DFT results

We ran LDA on (Na, Nb) co-substituted perovskite CaTiO<sub>3</sub> (1 Na on Ca sites and 1 Nb on Ti sites per 8 formula units) (one quasirandom arrangement, vanishing stress tensor, sp. gr. P1, pseudocubic directions labeled so that a ≤ b ≤ c) (remark: the same calculation in r2SCAN+rVV10 missed its lab check; the perovskite cell's tilts and polarity may come from its cation order; the cell is polar, so this may be a frozen ferroelectric's response) and found that its soft-mode frequency along a is 88 cm-1, its soft-mode frequency along b is 65 cm-1, its soft-mode frequency along c is 127 cm-1, its soft-mode share of the ionic permittivity along a is 0.22, its soft-mode share of the ionic permittivity along b is 0.48 and its soft-mode share of the ionic permittivity along c is 0.19.